{"formula": "W(NtBu)2(NMe2)2 adsorbed on bare wurtzite ZnO(10-10)", "case": "undissociated, 0.54 molecules/nm²", "xc": "HSE06-D3//r²SCAN+rVV10", "remark": "not checked against measurements", "adsorption energy, negative when adsorption is favourable [eV]": -3.48}
{"formula": "RuCp2 adsorbed on Ge(111), with one Cl on each top Ge atom", "case": "coverage 0.80 per nm², intact", "xc": "HSE06-D3//r²SCAN+rVV10", "remark": "not checked against measurements; the gap nearly closes, so it's sensitive to the cell and method", "adsorption energy, negative when adsorption is favourable [eV]": -0.49}
{"formula": "AlI3 adsorbed on the Al-terminated Al3Ti(110) surface pre-covered by 10.0 Cl nm⁻²", "case": "lateral cell area: 1.4 nm²", "xc": "rev-vdW-DF2", "remark": "this method missed its lab check on clean surfaces; the surface itself rearranges; the layer has a lower arrangement that the search missed; may include a further rebuilding of the surface", "surface binding energy of the adsorbate, E_b (negative if bound) [eV]": -0.89}
{"formula": "AlH(CH3)2 adsorption on Al-terminated θ-phase CuAl2(001) bearing 2.2 preadsorbed 1,1,1,5,5,5-hexafluoroacetylacetonate ligands per nm²", "case": "1.83 nm² cell, hfac: hexafluoroacetylacetonate", "xc": "r²SCAN+rVV10//rev-vdW-DF2", "remark": "the same calculation in rev-vdW-DF2 missed its lab check on clean surfaces; the layer rearranges into a lower form than its reference; the search may have missed a lower arrangement of the layer", "surface binding energy of the adsorbate, E_b (negative if bound) [eV]": -1.78}
{"formula": "H2O on Me-amd-precovered Ir(111) (2.5 Me-amd/nm²)", "case": "1.61 nm² cell, Me-amd: N,N'-dimethylacetamidinate", "xc": "RPBE//rev-vdW-DF2", "remark": "the same calculation in rev-vdW-DF2 missed its lab check on clean surfaces", "surface binding energy of the adsorbate, E_b (negative if bound) [eV]": -0.38}
{"formula": "MgCp2 + clean Ta(110) adsorption system", "case": "undissociated, 0.81 molecules/nm²", "xc": "vdW-DF2", "remark": "the same calculation in r2SCAN+rVV10 missed its lab check; partly dissociated, with a bond stretched by over 18%; at best metastable, as a reacted form is lower in r2SCAN+rVV10", "adsorption energy, negative when adsorption is favourable [eV]": -0.88}
{"formula": "Hf(NEtMe)4 adsorbed on fluorinated rutile SnO2(110), with 4.7 terminal F and 4.7 bridging F per nm²", "case": "undissociated, 0.58 molecules/nm²", "xc": "rev-vdW-DF2//r²SCAN+rVV10", "remark": "not checked against measurements; a lower structure may have been missed; depends on the slab's thickness; at best metastable, as a reacted form is lower in r2SCAN+rVV10", "adsorption energy, negative when adsorption is favourable [eV]": -3.33}
{"formula": "SiH4 on Ru(10-15) with 5.9 preadsorbed Si atoms per nm²", "case": "lateral cell area: 1.35 nm²", "xc": "RPBE//rev-vdW-DF2", "remark": "the same calculation in rev-vdW-DF2 missed its lab check on clean surfaces; it may split as it lands", "surface binding energy of the adsorbate, E_b (negative if bound) [eV]": -1.21}
{"formula": "SF6 on aminated m-HfO2(001) (3.8 bridging NH2 and 3.8 bridging OH per nm²)", "case": "undissociated, 0.95 molecules/nm²", "xc": "ωB97M-V//r²SCAN+rVV10", "remark": "not checked against measurements; the surface is metastable, as it has a lower form", "adsorption energy, negative when adsorption is favourable [eV]": -0.35}
{"formula": "α-cristobalite SiO2(101) with 4.9 OCH3 per nm² and adsorbed CH4", "case": "undissociated, 0.61 molecules/nm²", "xc": "ωB97M-V//r²SCAN+rVV10", "remark": "not checked against measurements", "adsorption energy, negative when adsorption is favourable [eV]": -0.15}
{"formula": "HNMe2 adsorbed on GaN(10-10), with one NH2 on each top Ga and one H on each top N", "case": "coverage 1.01 per nm², intact", "xc": "RPBE-D3//r²SCAN+rVV10", "remark": "not checked against measurements", "adsorption energy, negative when adsorption is favourable [eV]": -0.54}
{"formula": "Mo((CH3)3CN)2(N(CH3)2)2 adsorbed on Mo(321) precovered with 3.0 N(CH3)2 per nm²", "case": "lateral cell area: 1.67 nm²", "xc": "rev-vdW-DF2", "remark": "this method missed its lab check on clean surfaces; the program warned about an electronic state; an adsorbed state may be short-lived", "surface binding energy of the adsorbate, E_b (negative if bound) [eV]": -0.59}
{"formula": "I* on Si-terminated NbSi2(10-12) with CH3* preadsorbed at a coverage of 7.8 nm⁻²", "case": "lateral cell area: 1.53 nm²", "xc": "rev-vdW-DF2", "remark": "this method missed its lab check on clean surfaces; the surface itself rearranges; may include a further rebuilding of the surface", "surface binding energy of the adsorbate, E_b (negative if bound) [eV]": -2.69, "ΔΔE_ads vs. clean surface (positive = weaker binding) [eV]": 0.12}
{"formula": "RuCl2(CO)3 adsorbed on Ru/Si-terminated CsCl-type RuSi(110) precovered with 6.2 CH3 per nm²", "case": "0.97 nm² cell", "xc": "rev-vdW-DF2", "remark": "this method missed its lab check on clean surfaces; the surface itself rearranges; the layer rearranges into a higher form than its reference, and a lower one may exist; an adsorbed state may be short-lived", "surface binding energy of the adsorbate, E_b (negative if bound) [eV]": -1.51, "ΔΔE_ads vs. clean surface (positive = weaker binding) [eV]": 1.64}
{"formula": "adsorbed WCl5 on an unsupported WS2 monolayer", "case": "undissociated, 0.72 molecules/nm²", "xc": "RPBE-D3//r²SCAN+rVV10", "remark": "not checked against measurements", "adsorption energy, negative when adsorption is favourable [eV]": -0.57}
{"formula": "SiH2F2/HfSi(210) (Si termination, lattice parameters b < c < a)", "xc": "optB88-vdW//rev-vdW-DF2", "remark": "the same calculation in rev-vdW-DF2 missed its lab check; some starts fell apart, so it may be short-lived", "surface binding energy of the adsorbate, E_b (negative if bound) [eV]": -1.30, "ΔE_form with HF, SiH4 and H2 gases as the energy reference [eV]": -3.89}
{"formula": "CoCp(CO)2 adsorbed on Co/Si-terminated CoSi(100) precovered with 1.9 (Cp) per nm²", "case": "lateral cell area: 1.56 nm²", "xc": "rev-vdW-DF2", "remark": "this method missed its lab check on clean surfaces; an adsorbed state may be short-lived", "surface binding energy of the adsorbate, E_b (negative if bound) [eV]": -1.98, "ΔΔE_ads vs. clean surface (positive = weaker binding) [eV]": 0.25}
{"formula": "aniline adsorbed on fluorinated monoclinic ZrO2(001), with 7.5 bridging F per nm²", "case": "undissociated, 0.93 molecules/nm²", "xc": "r²SCAN+rVV10", "remark": "not checked against measurements", "adsorption energy, negative when adsorption is favourable [eV]": -1.53}
{"formula": "octafluorocyclobutane adsorbed on bare AlN(10-10)", "case": "coverage 1.08 per nm², intact", "xc": "RPBE-D3//r²SCAN+rVV10", "remark": "not checked against measurements", "adsorption energy, negative when adsorption is favourable [eV]": -0.33}
{"formula": "AlH(CH3)2 on Al-terminated Al3Ta(110) with a preadsorbed CH3 density of 8.6 × 10¹⁴ cm⁻²", "case": "lateral cell area: 1.4 nm²", "xc": "optB88-vdW//rev-vdW-DF2", "remark": "the same calculation in rev-vdW-DF2 missed its lab check on clean surfaces; an adsorbed state may be short-lived; the layer has a lower arrangement that the search missed", "surface binding energy of the adsorbate, E_b (negative if bound) [eV]": -0.62}
{"formula": "atomic Cl adsorbed on Si-terminated Mo3Si(110) precovered with 4.4 Cl per nm²", "case": "1.35 nm² cell", "xc": "r²SCAN+rVV10//rev-vdW-DF2", "remark": "the same calculation in rev-vdW-DF2 missed its lab check on clean surfaces", "surface binding energy of the adsorbate, E_b (negative if bound) [eV]": -3.44, "ΔΔE_ads vs. clean surface (positive = weaker binding) [eV]": -0.09}
{"formula": "atomic N adsorbed on InP(100)-(2×2), ending in P dimers with one H each", "case": "areal density of adsorbates: 0.72 nm⁻²", "xc": "HSE06-D3//r²SCAN+rVV10", "remark": "not checked against measurements; at best metastable, as a reacted form is lower in r2SCAN+rVV10", "adsorption energy, negative when adsorption is favourable [eV]": -3.83, "E(adsorbate/surface) − E(surface) − ½E(N2) [eV]": 1.08}
{"formula": "1,3-cyclohexadiene adsorbed on Pt(111)", "case": "chd: 1,3-cyclohexadiene", "xc": "r²SCAN+rVV10//rev-vdW-DF2", "remark": "the same calculation in rev-vdW-DF2 missed its lab check", "surface binding energy of the adsorbate, E_b (negative if bound) [eV]": -2.92, "energy of formation from CH4(g) and H2(g) [eV]": 4.48}
{"formula": "WF6-adsorbed slab of hydroxylated tetragonal SrTiO3(001), SrO-ended, with 3.3/nm² OH bridging pairs of Sr and 3.3/nm² lattice OH", "case": "undissociated, 0.83 molecules/nm²", "xc": "r²SCAN+rVV10", "remark": "not checked against measurements; the real surface's reconstruction is left out; the surface is metastable, as it has a lower form; a bond of the surface opens", "adsorption energy, negative when adsorption is favourable [eV]": -3.55}
{"formula": "Rh(Me-amd)(CO)2 adsorbed on Rh(111) precovered with 11.4 Al per nm²", "case": "1.57 nm² cell, Me-amd: N,N'-dimethylacetamidinate", "xc": "optB88-vdW//rev-vdW-DF2", "remark": "the same calculation in rev-vdW-DF2 missed its lab check on clean surfaces; the surface itself rearranges; the layer rearranges into a higher form than its reference, and a lower one may exist; an adsorbed state may be short-lived; it may split as it lands; the layer has a lower arrangement that the search missed; the search may have missed a lower arrangement of the layer", "surface binding energy of the adsorbate, E_b (negative if bound) [eV]": -3.75}
{"formula": "SiHCl3 adsorbed on Si-terminated CoSi2(111) precovered with 0.7 iPr-dad per nm²", "case": "1.49 nm² cell, iPr-dad: 1,4-diisopropyl-1,4-diazabutadiene", "xc": "RPBE//rev-vdW-DF2", "remark": "the same calculation in rev-vdW-DF2 missed its lab check on clean surfaces", "surface binding energy of the adsorbate, E_b (negative if bound) [eV]": 0.16}
{"formula": "MeOH adsorbed on fluorinated hexagonal La2O3(0001), with 15.0 F per nm²", "case": "undissociated, 0.83 molecules/nm²", "xc": "ωB97M-V//r²SCAN+rVV10", "remark": "not checked against measurements; one of several forms of this termination; the surface is metastable, as it has a lower form; a bond of the surface opens", "adsorption energy, negative when adsorption is favourable [eV]": -0.85}
{"formula": "H2 adsorbed on Al-terminated γ-TiAl(110) precovered with 10.2 CH3 per nm²", "case": "lateral cell area: 1.37 nm²", "xc": "r²SCAN+rVV10//rev-vdW-DF2", "remark": "the same calculation in rev-vdW-DF2 missed its lab check on clean surfaces; the surface itself rearranges; the layer rearranges into a lower form than its reference; the layer has a lower arrangement that the search missed; may include a further rebuilding of the surface; the slab's lower magnetic state isn't used", "surface binding energy of the adsorbate, E_b (negative if bound) [eV]": -0.09, "ΔΔE_ads vs. clean surface (positive = weaker binding) [eV]": -0.05}
{"formula": "SiH2Cl2/α-Al2O3(1-102) (clean surface)", "case": "undissociated, 0.82 molecules/nm²", "xc": "RPBE-D3//r²SCAN+rVV10", "remark": "not checked against measurements", "adsorption energy, negative when adsorption is favourable [eV]": -1.92}
{"formula": "SF6 on the bare copper (100) surface", "case": "undissociated, 0.99 molecules/nm²", "xc": "r²SCAN+rVV10", "remark": "this method missed its lab check; at best metastable, as a reacted form is lower in r2SCAN+rVV10", "adsorption energy, negative when adsorption is favourable [eV]": -0.27}
{"formula": "SiH4* on Si-precovered Ni-terminated δ-Ni2Si(100) (cell axes ordered b < a < c, 13.4 Si per nm²)", "case": "lateral cell area: 1.05 nm²", "xc": "RPBE//rev-vdW-DF2", "remark": "the same calculation in rev-vdW-DF2 missed its lab check on clean surfaces", "surface binding energy of the adsorbate, E_b (negative if bound) [eV]": 0.15}
{"formula": "TaCl5 on Si-terminated TaSi2(10-12) with a preadsorbed N(CH3)2 density of 3.9 × 10¹⁴ cm⁻²", "case": "lateral cell area: 1.53 nm²", "xc": "rev-vdW-DF2", "remark": "this method missed its lab check on clean surfaces", "surface binding energy of the adsorbate, E_b (negative if bound) [eV]": -0.65}